First-principles data

Calculations on a sheet of Sn2SeS3 with DFT-PBE yield an electron affinity (EA) of 5.29 eV.

Calculations on AlInSb2 (11-20) (space group R3m, rhombohedral) (film 4.5 angstroms in thickness) with DFT-PBE yield an electron affinity (EA) of 3.47 eV.